Computed values

* the reaction HCHO* → CH2* + O* on Ru(0001) precovered with 1.3 cod per nm², 1.59 nm² cell, cod: 1,5-cyclooctadiene: r2SCAN+rVV10//rev-vdW-DF2 (remark: the same calculation in rev-vdW-DF2 missed its lab check on clean surfaces' barriers; the clean surface's cell may differ in width) energy of the transition state less that on the clean surface, both relative to the gas 0.02 eV